DFT results

Within r2SCAN+rVV10//rev-vdW-DF2, the reaction Al(CH3)3* → Al(CH3)2* + CH3* on Al-terminated θ-CuAl2(001) precovered with 21.9 Cu per nm² (1.46 nm² cell) (remark: the same calculation in rev-vdW-DF2 missed its lab check on clean surfaces' barriers; the layer has a lower arrangement that the search missed; the barrier may be too high, as the path starts above the reactants' lowest state; the surface itself rearranges; counts from the reactant's rearranged layer; the top may be too high, as its layer is in a higher form than the reactant's; the layer is metastable) is found to have an energy of the activated complex relative to the reactant in the gas phase of -1.93 eV and an ETS(covered) − ETS(clean), both relative to the gas phase of -0.89 eV. Within optB88-vdW//r2SCAN+rVV10, the reaction C4H4N* + H2O → pyrrole + OH* at a full inhibitor layer of pyrrole (bound by pyrrole → C4H4N* + ½ H2; 4.0 per nm²) on clean Cu(111) (cell footprint 1.48 nm²) (remark: r2SCAN+rVV10 missed its lab check on layers' densities and losses; includes a rearrangement of the surface) is found to have an activation barrier from the adsorbed state of 0.21 eV. Within scalar-relativistic r2SCAN, an isolated pair of neutral P and W atoms (lowest electronic state found, classical scattering by the repulsive part of the potential, by centre-of-mass energy) (remark: not checked against measurements) is found to have an elastic momentum-transfer cross section Qm at 100 eV of 3.99 Å², an elastic momentum-transfer cross section Qm at 300 eV of 2.47 Å², an elastic momentum-transfer cross section Qm at 1000 eV of 1.29 Å² and an elastic momentum-transfer cross section Qm at 3000 eV of 0.661 Å². the V + Mn system (two neutral atoms in free space) (lowest unrestricted SCF solution located) was studied in scalar-relativistic r2SCAN, where its net number of unpaired spins at a separation of 1.1 Å equals 0.00, its net number of unpaired spins at a separation of 1.2 Å equals 0.00, its net number of unpaired spins at a separation of 1.3 Å equals 0.00 and its net number of unpaired spins at a separation of 1.4 Å equals 0.00. Within r2SCAN+rVV10, aluminum- and gallium-doped Pca2_1 Hf0.5Zr0.5O2 with the two dopants on 6.25% and 6.25% of the cation sites respectively and 3.12% of the O sites vacant for charge compensation (at zero stress, single quasirandom Hf14Zr14Al2Ga2O62 supercell without domain walls, tensor axes: 1 long axis, 3 along P (P = 0 in fluorite)) (remark: the polar phase is strongly distorted) is found to have an e33 (clamped-ion) of 0.42 C/m2, an internal-strain part of the piezoelectric stress constant e33 of -1.81 C/m2 and a clamped-ion elastic stiffness constant c33 of 440 GPa. the sublimation reaction 2 WSF4(s) → W2F8S2(g) (chain structure, space group Pca21, 8 formula units per primitive cell) was studied in rev-vdW-DF2 (remark: this method missed its lab check on differences between like compounds), where its vibrational zero-point energy of the vapour relative to the solid equals -1.3 kJ mol⁻¹. Within HISS, an interstitial titanium atom in wurtzite gallium nitride (P63mc, no. 186) (net magnetization 0 μB (q = +4), 1 μB (q = +3)) (remark: an unsure charge correction; such values missed their lab check) is found to have an Eem^vert (e⁻ capture, initial q = +4) of 2.49 eV, a vertical photoionization energy for electron emission from charge state +3 of 4.06 eV and a vertical photoionisation energy for hole release from charge state +4 of 1.57 eV. Within r²SCAN, the polar Pca2₁ phase of Hf0.5Zr0.5O2 with 9.38 cat.% Ca and compensating vacancies on 4.69% of O sites (fully relaxed, single Zr15Hf14Ca3O61 SQS) (remark: not checked against measurements; the polar phase is strongly distorted; a more distorted form of the stress-free polar phase is lower) is found to have a mean high-frequency relative permittivity of 4.66. Within a collision-limit estimate on r2SCAN-D4//PBE0-D3(BJ), the gas-phase reaction Hf(OH)2 → Hf(OH) + OH (remark: not checked against measurements; spin-orbit coupling is treated only roughly) is found to have a log10 of the upper-bound first-order rate constant (s⁻¹) in the high-pressure limit at 200 °C of -43.0, a log10 of the upper-bound first-order rate constant (s⁻¹) in the high-pressure limit at 300 °C of -32.4 and a log10 of the upper-bound first-order rate constant (s⁻¹) in the high-pressure limit at 400 °C of -25.0. An In atom (with a share of the trapped electrons; neighbours O at 2.17, 2.18, 2.32, 2.37 and 2.44 Å; nearest metal Zn at 2.65 Å; 1.87 Å from the defect) at an O vacancy (charge 0; the missing O was bonded to 2 In, 1 Ga and 1 Zn; nearest metals Zn at 1.5 Å, In at 1.9 Å, Ga at 2.1 Å, In at 3.0 Å and Ga at 3.6 Å) in a-InGaZnO4 obtained at a quenching rate of 3 K ps⁻¹ was studied in HSE06 on r2SCAN geometries (remark: such values missed their lab check, which had only other elements; a learned potential made the glass; includes a lasting rearrangement of the glass), where its ¹¹⁵In quadrupolar coupling constant C_Q equals -258 MHz and its ηQ equals 0.61. Within RPBE, a single Ru adatom on Ru(0001) with Ge in a quarter of its top layer (remark: the same calculation in r2SCAN+rVV10 missed its lab check on metal adatoms; the added element's arrangement is assumed) is found to have a ΔE_ads from the free atom (negative = exothermic) of -4.425 eV. the reaction Ir(cod)* + O* → Ir(cyclo[CCH2CH2CHCHCH2CH2CH])* + OH* on Ir(111) (cod: 1,5-cyclooctadiene) was studied in optB88-vdW//rev-vdW-DF2 (remark: this method puts whole depositions too far uphill), where its surface reaction energy ΔE, each adsorbate in its own cell equals 0.20 eV.